Relaxed structures from a DFT study of these cases:
- a Se vacancy with added F near the interface of h-BN on monolayer WSe2
- a Se vacancy near the interface of h-BN on monolayer WSe2

They can include metastable forms and reference structures, such as a clean host or a free molecule. Learned potentials proposed many of the starting structures, and made any amorphous part.

A periodic cell (B84FN84Se32W16, net moment 1 μB), relaxed in r2SCAN+rVV10:
217
Lattice="13.1978 0 0 0 11.4296 0 0 0 16.7688" pbc="T T T"
Se 2.548 0.904 1.55
Se 9.158 0.91 1.544
Se 12.438 0.91 1.548
Se 2.536 6.626 1.549
Se 5.86 6.621 1.548
Se 0.894 9.461 1.541
Se 7.5 9.466 1.549
Se 5.847 0.906 1.553
Se 0.897 3.76 1.561
Se 4.199 3.759 1.55
Se 7.5 3.761 1.562
Se 10.794 3.76 1.569
Se 9.15 6.613 1.561
Se 12.445 6.611 1.566
Se 4.201 9.476 1.555
Se 10.796 9.47 1.561
W 2.551 2.808 3.225
W 5.848 2.81 3.225
W 9.14 2.802 3.231
W 12.451 2.808 3.229
W 0.901 5.66 3.229
W 4.197 5.683 3.199
W 7.502 5.664 3.229
W 10.795 5.665 3.235
W 2.547 8.53 3.22
W 5.847 8.52 3.221
W 9.144 8.516 3.225
W 12.453 8.522 3.224
W 0.886 11.364 3.198
W 4.195 11.381 3.222
W 7.519 11.38 3.202
W 10.796 11.384 3.219
Se 2.519 0.885 4.867
Se 5.872 0.887 4.869
Se 9.146 0.896 4.895
Se 12.452 0.895 4.886
Se 0.904 3.756 4.902
Se 4.197 3.795 4.869
Se 7.492 3.758 4.903
Se 10.795 3.753 4.898
Se 2.554 6.623 4.887
Se 5.841 6.617 4.888
Se 9.144 6.619 4.902
Se 12.452 6.618 4.897
Se 0.899 9.479 4.89
Se 4.2 9.478 4.894
Se 7.496 9.481 4.885
Se 10.797 9.475 4.886
F 4.178 1.874 6.659
B 4.161 1.891 8.16
B 9.811 6.794 8.339
N 11.225 7.067 8.334
B 7.452 7.609 8.35
N 8.868 7.883 8.333
B 8.872 0.265 8.386
N 10.289 0.535 8.356
B 13.123 1.08 8.382
N 1.332 1.351 8.423
N 7.937 1.351 8.437
B 10.761 1.896 8.36
N 12.173 2.168 8.362
B 8.402 2.712 8.427
N 9.818 2.984 8.368
B 12.644 3.53 8.393
B 10.286 4.345 8.358
N 5.1 4.612 8.429
N 11.698 4.619 8.355
B 1.328 5.16 8.426
B 7.928 5.158 8.395
N 2.739 5.436 8.439
N 9.343 5.434 8.352
B 5.567 5.966 8.391
B 12.169 5.978 8.354
N 6.985 6.247 8.366
N 0.383 6.25 8.369
B 3.211 6.79 8.404
N 4.626 7.061 8.384
B 0.856 7.609 8.369
N 2.268 7.88 8.386
B 5.095 8.422 8.404
B 11.697 8.428 8.353
N 6.511 8.697 8.363
N 13.109 8.697 8.354
B 2.742 9.24 8.434
B 9.339 9.245 8.354
N 10.755 9.516 8.369
B 0.389 10.058 8.386
B 6.978 10.065 8.384
N 1.796 10.324 8.438
N 8.398 10.333 8.362
B 11.231 10.876 8.363
N 6.041 11.148 8.432
N 12.643 11.147 8.364
B 2.284 0.258 8.47
N 3.679 0.513 8.525
B 6.511 1.09 8.475
N 5.593 2.17 8.53
B 1.812 2.718 8.471
N 3.202 2.997 8.507
B 6.045 3.514 8.483
N 0.852 3.804 8.455
N 7.465 3.803 8.462
B 3.678 4.333 8.466
N 4.155 9.505 8.465
B 4.617 10.877 8.483
N 8.858 0.272 11.648
B 10.272 0.544 11.639
N 10.743 1.905 11.643
B 12.158 2.177 11.644
B 9.8 2.993 11.642
N 12.629 3.538 11.647
N 10.272 4.354 11.639
B 11.687 4.626 11.637
N 7.916 5.171 11.649
B 9.329 5.442 11.636
N 12.158 5.987 11.636
B 0.375 6.259 11.642
B 6.973 6.259 11.647
N 9.801 6.803 11.63
B 11.216 7.075 11.628
N 0.846 7.62 11.645
N 7.445 7.62 11.642
B 8.858 7.892 11.632
N 11.687 8.436 11.63
B 6.502 8.709 11.649
B 13.101 8.709 11.638
N 9.33 9.252 11.633
B 10.744 9.525 11.63
N 0.374 10.069 11.648
B 8.386 10.341 11.642
N 11.215 10.885 11.636
B 12.629 11.158 11.642
N 2.259 0.273 11.668
B 3.674 0.547 11.659
N 6.502 1.088 11.67
N 13.1 1.089 11.651
B 1.318 1.361 11.657
B 7.914 1.361 11.654
N 4.145 1.905 11.679
B 5.557 2.177 11.659
N 1.788 2.721 11.666
N 8.387 2.721 11.655
B 3.204 2.992 11.658
N 6.03 3.539 11.67
B 0.847 3.809 11.652
B 7.443 3.81 11.654
N 3.674 4.355 11.67
B 5.087 4.626 11.662
N 1.317 5.171 11.656
B 2.732 5.442 11.658
N 5.559 5.988 11.66
N 3.203 6.804 11.66
B 4.617 7.076 11.656
B 2.261 7.893 11.652
N 5.088 8.437 11.659
N 2.731 9.253 11.661
B 4.146 9.527 11.66
N 6.973 10.069 11.655
B 1.789 10.343 11.655
N 4.617 10.886 11.671
B 6.03 11.159 11.661
B 2.259 0.271 14.908
B 8.857 0.271 14.903
N 3.673 0.543 14.915
N 10.272 0.543 14.904
B 6.5 1.087 14.91
B 13.099 1.087 14.905
N 1.315 1.36 14.912
N 7.914 1.36 14.911
B 4.143 1.904 14.916
B 10.742 1.904 14.907
N 5.557 2.177 14.92
N 12.156 2.177 14.91
B 1.786 2.72 14.898
B 8.385 2.72 14.895
N 3.2 2.992 14.919
N 9.799 2.992 14.911
B 6.029 3.537 14.898
B 12.629 3.537 14.893
N 0.844 3.809 14.878
N 7.443 3.809 14.878
B 3.672 4.352 14.911
B 10.271 4.353 14.904
N 5.087 4.626 14.914
N 11.686 4.626 14.906
B 1.316 5.169 14.894
B 7.914 5.169 14.891
N 2.729 5.441 14.911
N 9.329 5.441 14.903
B 5.558 5.986 14.908
B 12.157 5.986 14.903
N 0.373 6.258 14.908
N 6.972 6.258 14.908
B 3.2 6.802 14.909
B 9.799 6.802 14.902
N 4.614 7.074 14.914
N 11.213 7.075 14.904
B 0.844 7.619 14.908
B 7.443 7.618 14.908
N 2.258 7.891 14.913
N 8.857 7.891 14.908
B 5.085 8.435 14.896
B 11.684 8.435 14.887
N 6.5 8.707 14.912
N 13.098 8.707 14.906
B 2.73 9.252 14.895
B 9.329 9.252 14.889
N 4.143 9.524 14.879
N 10.742 9.524 14.868
B 0.373 10.068 14.902
B 6.972 10.068 14.905
N 1.787 10.34 14.909
N 8.386 10.341 14.905
B 4.615 10.884 14.895
B 11.214 10.883 14.886
N 6.029 11.155 14.91
N 12.628 11.155 14.903

A periodic cell (B84FN84Se32W16, net moment 1 μB), relaxed in r2SCAN+rVV10:
217
Lattice="13.1978 0 0 0 11.4296 0 0 0 16.7688" pbc="T T T"
Se 4.893 1.235 1.546
Se 3.231 4.101 1.545
Se 6.554 4.096 1.544
Se 1.589 6.938 1.537
Se 8.195 6.942 1.544
Se 3.243 9.81 1.546
Se 6.541 9.811 1.547
Se 9.854 9.816 1.538
Se 13.134 9.816 1.544
Se 1.592 1.236 1.557
Se 8.194 1.237 1.557
Se 11.489 1.236 1.565
Se 9.845 4.088 1.556
Se 13.14 4.087 1.562
Se 11.491 6.945 1.556
Se 4.895 6.952 1.55
W 3.247 0.284 3.221
W 6.543 0.285 3.22
W 9.835 0.278 3.225
W 13.146 0.284 3.225
W 1.596 3.136 3.225
W 8.197 3.14 3.224
W 11.49 3.141 3.231
W 4.892 3.159 3.195
W 3.242 6.005 3.216
W 6.542 5.995 3.216
W 9.838 5.992 3.219
W 13.148 5.998 3.22
W 1.581 8.84 3.194
W 4.891 8.856 3.218
W 8.215 8.855 3.195
W 11.491 8.86 3.214
Se 1.598 1.232 4.898
Se 8.187 1.234 4.898
Se 11.489 1.229 4.893
Se 4.892 1.271 4.865
Se 3.249 4.098 4.883
Se 6.536 4.093 4.883
Se 9.839 4.095 4.897
Se 13.146 4.094 4.893
Se 1.594 6.955 4.886
Se 4.895 6.954 4.889
Se 8.191 6.957 4.88
Se 11.491 6.951 4.881
Se 3.215 9.791 4.864
Se 6.569 9.792 4.862
Se 9.841 9.801 4.889
Se 13.146 9.801 4.881
F 4.89 10.776 6.654
B 4.889 10.788 8.155
N 12.429 2.086 8.35
N 10.074 2.901 8.345
B 12.9 3.446 8.349
B 10.542 4.262 8.333
N 11.955 4.534 8.33
B 8.183 5.076 8.344
N 9.599 5.351 8.328
B 12.427 5.895 8.349
B 10.07 6.713 8.348
N 11.019 9.431 8.348
B 9.132 0.179 8.42
N 10.548 0.451 8.363
B 0.177 0.998 8.39
B 11.016 1.812 8.353
N 5.83 2.079 8.424
B 2.058 2.628 8.424
B 8.658 2.625 8.388
N 3.469 2.903 8.437
B 6.298 3.433 8.386
N 1.114 3.718 8.364
N 7.715 3.715 8.359
B 3.942 4.257 8.402
N 5.357 4.528 8.381
B 1.587 5.077 8.365
N 2.999 5.347 8.383
B 5.826 5.89 8.4
N 0.642 6.165 8.351
N 7.242 6.165 8.358
B 3.473 6.708 8.43
N 11.485 6.983 8.363
B 1.119 7.525 8.383
B 7.709 7.532 8.377
N 2.527 7.792 8.435
N 9.129 7.8 8.355
B 11.961 8.344 8.357
N 0.176 8.615 8.36
N 6.771 8.615 8.424
B 9.602 9.162 8.378
B 0.656 9.977 8.379
N 2.062 10.248 8.423
N 8.667 10.248 8.429
B 11.491 10.793 8.354
N 12.904 11.065 8.358
B 2.542 0.186 8.472
N 3.932 0.464 8.51
B 6.775 0.981 8.474
N 1.582 1.272 8.454
N 8.195 1.27 8.454
B 4.408 1.8 8.465
N 4.886 6.972 8.461
B 5.347 8.345 8.478
B 3.015 9.155 8.468
N 4.41 9.41 8.522
B 7.241 9.986 8.465
N 6.323 11.066 8.517
N 9.124 0.185 11.649
B 10.537 0.457 11.637
N 0.168 1.001 11.644
B 1.583 1.273 11.649
B 8.18 1.273 11.648
N 11.009 1.818 11.634
B 12.424 2.089 11.633
N 8.653 2.635 11.643
B 10.066 2.906 11.631
N 12.895 3.45 11.632
B 1.112 3.722 11.639
B 7.71 3.723 11.642
N 10.538 4.267 11.625
B 11.952 4.539 11.624
N 1.582 5.083 11.642
N 8.182 5.084 11.637
B 2.997 5.356 11.649
B 9.595 5.356 11.627
N 12.424 5.9 11.626
B 0.64 6.172 11.634
B 7.239 6.173 11.644
N 10.067 6.716 11.628
B 11.481 6.988 11.625
N 1.111 7.533 11.644
N 7.71 7.532 11.649
B 9.123 7.805 11.636
N 11.952 8.349 11.632
B 0.168 8.621 11.638
N 9.595 9.165 11.642
B 11.009 9.437 11.634
N 0.639 9.982 11.648
B 8.651 10.254 11.648
N 11.48 10.798 11.638
B 12.895 11.07 11.64
N 2.525 0.185 11.664
B 3.94 0.456 11.655
N 6.767 1.002 11.664
N 4.411 1.818 11.667
B 5.824 2.089 11.658
N 2.054 2.634 11.653
B 3.469 2.906 11.655
N 6.296 3.451 11.655
N 3.939 4.268 11.657
B 5.354 4.54 11.653
N 5.825 5.9 11.655
N 3.468 6.717 11.658
B 4.882 6.99 11.656
B 2.526 7.806 11.652
N 5.354 8.349 11.667
B 6.766 8.622 11.656
N 2.996 9.166 11.665
B 4.411 9.44 11.655
N 7.239 9.982 11.664
B 2.055 10.254 11.655
N 4.882 10.798 11.675
B 6.294 11.07 11.654
B 2.526 0.183 14.893
B 9.125 0.183 14.889
N 3.94 0.455 14.915
N 10.539 0.455 14.905
B 0.171 1 14.889
B 6.769 1 14.894
N 1.584 1.272 14.874
N 8.183 1.272 14.873
B 4.412 1.815 14.907
B 11.011 1.816 14.899
N 5.827 2.089 14.91
N 12.425 2.089 14.902
B 2.055 2.631 14.891
B 8.654 2.631 14.887
N 3.469 2.904 14.908
N 10.068 2.904 14.899
B 6.297 3.449 14.904
B 12.896 3.449 14.899
N 1.113 3.721 14.906
N 7.712 3.721 14.905
B 3.94 4.265 14.905
B 10.539 4.265 14.897
N 5.354 4.537 14.909
N 11.953 4.538 14.898
B 1.584 5.082 14.905
B 8.183 5.081 14.903
N 2.998 5.354 14.909
N 9.597 5.354 14.903
B 5.825 5.898 14.891
B 12.424 5.898 14.883
N 0.64 6.17 14.902
N 7.239 6.17 14.906
B 3.47 6.715 14.891
B 10.069 6.715 14.884
N 4.883 6.986 14.874
N 11.482 6.987 14.863
B 1.113 7.53 14.899
B 7.711 7.53 14.9
N 2.527 7.803 14.906
N 9.126 7.803 14.901
B 5.355 8.347 14.892
B 11.954 8.347 14.882
N 0.17 8.618 14.9
N 6.769 8.618 14.906
B 2.998 9.164 14.905
B 9.597 9.164 14.898
N 4.413 9.435 14.913
N 11.012 9.435 14.901
B 0.641 9.98 14.901
B 7.239 9.98 14.905
N 2.054 10.252 14.908
N 8.653 10.252 14.905
B 4.883 10.796 14.912
B 11.482 10.796 14.903
N 6.297 11.069 14.915
N 12.896 11.069 14.906

A periodic cell (B84FN84Se32W16, charge -1), relaxed in r2SCAN+rVV10:
217
Lattice="13.1978 0 0 0 11.4296 0 0 0 16.7688" pbc="T T T"
Se 1.744 0.378 1.544
Se 5.053 0.369 1.544
Se 8.352 0.37 1.543
Se 11.662 0.378 1.543
Se 6.699 3.225 1.548
Se 5.042 6.087 1.549
Se 8.362 6.085 1.548
Se 3.398 8.927 1.544
Se 10.003 8.928 1.542
Se 0.102 3.229 1.562
Se 3.401 3.227 1.56
Se 10.001 3.228 1.559
Se 1.751 6.077 1.561
Se 11.654 6.078 1.56
Se 0.103 8.937 1.554
Se 6.701 8.942 1.553
W 1.753 2.274 3.223
W 5.053 2.271 3.219
W 8.35 2.272 3.217
W 11.651 2.273 3.223
W 0.104 5.13 3.23
W 3.404 5.13 3.225
W 6.702 5.141 3.2
W 10.002 5.131 3.223
W 1.753 7.985 3.219
W 5.051 7.989 3.216
W 8.353 7.989 3.214
W 11.65 7.986 3.218
W 0.104 10.848 3.213
W 3.392 10.839 3.194
W 6.704 10.848 3.214
W 10.015 10.839 3.192
Se 5.024 0.347 4.859
Se 8.384 0.35 4.857
Se 1.756 0.363 4.879
Se 11.648 0.362 4.879
Se 0.101 3.221 4.892
Se 3.408 3.221 4.892
Se 9.994 3.222 4.891
Se 6.7 3.255 4.864
Se 1.756 6.084 4.893
Se 5.059 6.085 4.884
Se 8.346 6.085 4.882
Se 11.648 6.086 4.891
Se 0.102 8.943 4.88
Se 3.402 8.945 4.879
Se 6.702 8.947 4.884
Se 10 8.946 4.877
F 6.712 1.285 6.688
B 6.721 1.258 8.17
B 12.375 6.154 8.341
N 0.591 6.427 8.341
N 11.433 7.243 8.342
B 2.491 0.441 8.391
N 3.896 0.711 8.442
N 10.501 0.71 8.443
B 0.128 1.255 8.362
N 1.54 1.528 8.375
B 10.966 2.071 8.429
N 12.382 2.344 8.372
B 2.011 2.89 8.404
B 12.85 3.704 8.359
N 1.065 3.978 8.363
N 7.664 3.971 8.449
B 3.892 4.52 8.441
B 10.492 4.517 8.395
N 11.908 4.793 8.353
B 1.536 5.338 8.358
B 8.131 5.325 8.4
N 2.948 5.61 8.378
N 9.549 5.607 8.371
B 5.776 6.149 8.417
N 7.191 6.42 8.399
B 3.421 6.969 8.374
B 10.016 6.968 8.353
N 4.833 7.24 8.398
B 1.064 7.787 8.356
B 7.66 7.782 8.41
N 2.476 8.057 8.36
N 9.076 8.057 8.37
B 5.307 8.6 8.438
B 11.904 8.605 8.358
N 0.122 8.875 8.373
B 2.954 9.418 8.388
B 9.542 9.425 8.385
N 4.361 9.684 8.445
N 10.963 9.692 8.368
B 0.598 10.236 8.363
N 2.01 10.507 8.369
N 8.606 10.507 8.433
B 11.436 11.054 8.386
N 12.853 11.324 8.357
B 9.074 0.45 8.478
N 8.158 1.529 8.543
B 4.377 2.079 8.501
B 8.609 2.872 8.493
N 3.416 3.164 8.477
N 10.03 3.162 8.468
B 6.241 3.692 8.497
N 5.302 4.796 8.461
N 6.72 8.865 8.471
B 7.181 10.239 8.483
B 4.851 11.049 8.477
N 6.244 11.303 8.531
N 5.765 2.358 8.561
N 0.122 1.245 11.641
B 1.537 1.517 11.645
B 12.377 2.333 11.64
N 12.849 3.694 11.638
B 1.066 3.966 11.638
N 10.493 4.511 11.648
B 11.906 4.783 11.634
N 1.537 5.327 11.637
B 2.952 5.599 11.645
B 9.55 5.599 11.646
N 12.378 6.143 11.628
B 0.595 6.415 11.627
N 3.423 6.96 11.647
N 10.022 6.96 11.641
B 11.435 7.232 11.629
N 1.066 7.776 11.629
B 2.481 8.049 11.637
B 9.079 8.049 11.646
N 11.907 8.592 11.63
B 0.123 8.865 11.627
N 2.951 9.409 11.647
B 10.963 9.681 11.638
N 0.594 10.225 11.634
B 2.009 10.498 11.641
N 11.435 11.042 11.645
B 12.849 11.314 11.636
N 2.479 0.429 11.653
N 9.079 0.429 11.668
B 3.895 0.701 11.66
B 10.491 0.701 11.65
N 6.722 1.246 11.684
B 8.133 1.517 11.659
N 4.365 2.061 11.673
N 10.964 2.062 11.653
B 5.781 2.332 11.662
N 2.008 2.878 11.651
N 8.607 2.879 11.671
B 3.424 3.149 11.657
B 10.019 3.15 11.653
N 6.251 3.695 11.678
B 7.664 3.966 11.665
N 3.894 4.511 11.662
B 5.309 4.782 11.663
N 8.137 5.328 11.662
N 5.78 6.144 11.664
B 7.194 6.416 11.658
B 4.838 7.233 11.654
N 7.665 7.777 11.658
N 5.308 8.593 11.661
B 6.723 8.867 11.658
N 9.551 9.409 11.651
B 4.366 9.683 11.655
N 7.194 10.226 11.67
B 8.607 10.499 11.658
N 4.836 11.042 11.67
B 6.252 11.317 11.659
B 2.484 0.419 14.9
B 9.082 0.419 14.904
N 3.897 0.691 14.904
N 10.496 0.691 14.899
B 0.127 1.235 14.902
B 6.726 1.235 14.913
N 1.541 1.509 14.898
N 8.14 1.508 14.908
B 4.369 2.052 14.894
B 10.967 2.052 14.888
N 5.783 2.323 14.915
N 12.382 2.323 14.902
B 2.013 2.869 14.887
B 8.612 2.868 14.892
N 3.426 3.14 14.872
N 10.025 3.14 14.87
B 6.255 3.684 14.911
B 12.854 3.684 14.9
N 1.07 3.957 14.898
N 7.669 3.957 14.907
B 3.898 4.5 14.895
B 10.497 4.5 14.89
N 5.312 4.772 14.911
N 11.911 4.772 14.899
B 1.541 5.318 14.9
B 8.14 5.317 14.906
N 2.956 5.589 14.907
N 9.555 5.589 14.906
B 5.783 6.133 14.906
B 12.382 6.134 14.896
N 0.597 6.406 14.894
N 7.196 6.406 14.904
B 3.426 6.95 14.906
B 10.025 6.95 14.903
N 4.84 7.223 14.903
N 11.439 7.223 14.895
B 1.069 7.767 14.882
B 7.668 7.767 14.89
N 2.483 8.038 14.9
N 9.082 8.038 14.903
B 5.312 8.584 14.89
B 11.911 8.584 14.88
N 0.127 8.855 14.859
N 6.726 8.855 14.871
B 2.956 9.399 14.901
B 9.554 9.399 14.901
N 4.37 9.672 14.902
N 10.969 9.672 14.895
B 0.599 10.215 14.884
B 7.197 10.215 14.894
N 2.013 10.487 14.899
N 8.611 10.487 14.905
B 4.841 11.033 14.906
B 11.439 11.033 14.898
N 6.255 11.304 14.913
N 12.854 11.304 14.899

A periodic cell (B84FN84Se32W16, charge -1), relaxed in r2SCAN+rVV10:
217
Lattice="13.1978 0 0 0 11.4296 0 0 0 16.7688" pbc="T T T"
Se 1.81 0.266 1.543
Se 5.12 0.255 1.541
Se 8.42 0.26 1.544
Se 11.727 0.264 1.545
Se 6.769 3.113 1.542
Se 5.109 5.978 1.542
Se 8.432 5.976 1.543
Se 3.466 8.816 1.541
Se 10.073 8.819 1.544
Se 0.17 3.116 1.561
Se 3.469 3.113 1.555
Se 10.072 3.114 1.558
Se 1.817 5.964 1.558
Se 11.723 5.968 1.559
Se 0.171 8.825 1.554
Se 6.771 8.83 1.55
W 1.822 2.162 3.221
W 5.123 2.159 3.213
W 8.418 2.162 3.216
W 11.72 2.161 3.223
W 0.172 5.017 3.228
W 3.472 5.018 3.22
W 6.77 5.033 3.192
W 10.071 5.018 3.221
W 1.823 7.872 3.217
W 5.12 7.877 3.212
W 8.422 7.876 3.213
W 11.719 7.874 3.218
W 0.172 10.735 3.213
W 3.46 10.726 3.191
W 6.771 10.736 3.212
W 10.08 10.729 3.197
Se 5.09 0.236 4.855
Se 8.445 0.243 4.86
Se 11.716 0.25 4.881
Se 1.825 0.251 4.877
Se 0.171 3.109 4.891
Se 3.479 3.109 4.888
Se 10.063 3.11 4.89
Se 6.767 3.151 4.856
Se 1.826 5.971 4.889
Se 5.127 5.974 4.877
Se 8.413 5.972 4.877
Se 11.716 5.973 4.89
Se 0.172 8.829 4.88
Se 3.471 8.833 4.876
Se 6.77 8.833 4.881
Se 10.067 8.833 4.878
F 6.738 1.235 6.685
B 6.716 1.256 8.166
B 12.365 6.161 8.337
N 0.581 6.434 8.335
N 11.423 7.25 8.336
B 2.481 0.447 8.386
N 3.886 0.717 8.433
N 10.492 0.717 8.447
B 0.118 1.263 8.361
N 1.53 1.535 8.367
B 10.956 2.079 8.431
N 12.372 2.351 8.372
B 2.002 2.897 8.393
B 12.84 3.712 8.357
N 1.055 3.986 8.357
N 7.655 3.979 8.437
B 3.883 4.527 8.428
B 10.482 4.525 8.396
N 5.293 4.802 8.444
N 11.898 4.8 8.354
B 1.526 5.345 8.352
B 8.121 5.332 8.393
N 2.938 5.617 8.372
N 9.539 5.614 8.37
B 5.766 6.156 8.406
N 7.181 6.427 8.39
B 3.411 6.976 8.369
B 10.006 6.976 8.351
N 4.823 7.246 8.39
B 1.053 7.794 8.352
B 7.65 7.789 8.408
N 2.466 8.064 8.357
N 9.066 8.064 8.37
B 5.297 8.607 8.438
B 11.894 8.612 8.356
N 0.111 8.883 8.373
B 2.943 9.425 8.389
B 9.532 9.432 8.389
N 4.351 9.691 8.447
N 10.953 9.7 8.37
B 0.588 10.243 8.365
N 2 10.514 8.372
N 8.595 10.514 8.445
B 11.426 11.061 8.389
N 12.844 11.331 8.361
B 9.065 0.457 8.487
B 4.367 2.085 8.478
N 5.756 2.363 8.523
B 8.599 2.879 8.492
N 3.406 3.171 8.46
N 10.02 3.169 8.469
B 6.232 3.698 8.473
N 6.71 8.871 8.475
B 7.17 10.245 8.497
B 4.84 11.055 8.482
N 6.233 11.308 8.55
N 8.148 1.536 8.551
N 2.455 0.459 11.649
N 0.098 1.275 11.639
B 1.513 1.547 11.64
B 12.353 2.364 11.638
N 1.984 2.908 11.643
B 3.4 3.179 11.648
B 9.995 3.18 11.65
N 12.825 3.725 11.634
B 1.042 3.996 11.632
N 10.469 4.542 11.644
B 11.882 4.813 11.631
N 1.513 5.357 11.631
B 2.928 5.629 11.637
B 9.526 5.63 11.642
N 12.354 6.174 11.626
B 0.571 6.446 11.623
N 3.399 6.99 11.642
N 9.998 6.99 11.639
B 4.814 7.263 11.649
B 11.411 7.262 11.627
N 1.042 7.806 11.627
B 2.456 8.079 11.634
B 9.055 8.079 11.646
N 11.883 8.623 11.63
B 0.099 8.895 11.626
N 2.927 9.44 11.646
B 10.939 9.712 11.639
N 0.57 10.256 11.633
B 1.984 10.528 11.639
N 11.411 11.072 11.646
B 12.824 11.344 11.636
N 9.055 0.459 11.669
B 3.871 0.732 11.655
B 10.466 0.731 11.651
N 6.698 1.276 11.68
B 8.109 1.547 11.656
N 4.34 2.092 11.664
N 10.94 2.092 11.652
B 5.757 2.362 11.655
N 8.583 2.909 11.667
N 6.227 3.725 11.667
B 7.64 3.996 11.658
N 3.87 4.541 11.651
B 5.285 4.812 11.653
N 8.112 5.358 11.656
N 5.755 6.175 11.657
B 7.17 6.447 11.653
N 7.641 7.807 11.657
N 5.284 8.623 11.659
B 6.699 8.897 11.658
N 9.526 9.439 11.653
B 4.342 9.713 11.653
N 7.17 10.256 11.671
B 8.582 10.529 11.659
N 4.812 11.073 11.668
B 6.227 11.347 11.657
B 2.453 0.463 14.9
B 9.051 0.463 14.904
N 3.866 0.736 14.904
N 10.465 0.736 14.902
B 0.096 1.28 14.9
B 6.695 1.28 14.909
N 1.51 1.553 14.901
N 8.109 1.553 14.91
B 4.338 2.096 14.891
B 10.936 2.096 14.888
N 5.752 2.368 14.909
N 12.351 2.368 14.9
B 1.982 2.913 14.886
B 8.581 2.913 14.891
N 3.396 3.185 14.868
N 9.994 3.185 14.867
B 6.224 3.728 14.904
B 12.823 3.729 14.896
N 1.04 4.002 14.896
N 7.638 4.002 14.903
B 3.867 4.545 14.886
B 10.466 4.545 14.883
N 5.281 4.817 14.901
N 11.88 4.817 14.892
B 1.511 5.362 14.896
B 8.109 5.362 14.901
N 2.925 5.634 14.898
N 9.524 5.634 14.897
B 5.752 6.178 14.904
B 12.351 6.178 14.895
N 0.567 6.451 14.895
N 7.166 6.451 14.904
B 3.396 6.995 14.902
B 9.994 6.995 14.901
N 4.809 7.268 14.905
N 11.409 7.268 14.898
B 1.038 7.811 14.882
B 7.637 7.811 14.889
N 2.452 8.083 14.898
N 9.051 8.083 14.901
B 5.282 8.628 14.889
B 11.88 8.628 14.882
N 0.096 8.9 14.858
N 6.695 8.9 14.868
B 2.925 9.444 14.898
B 9.523 9.444 14.899
N 4.339 9.717 14.901
N 10.938 9.717 14.895
B 0.568 10.26 14.879
B 7.167 10.26 14.888
N 1.982 10.532 14.893
N 8.581 10.531 14.899
B 4.81 11.077 14.903
B 11.409 11.077 14.897
N 6.225 11.348 14.905
N 12.824 11.349 14.894
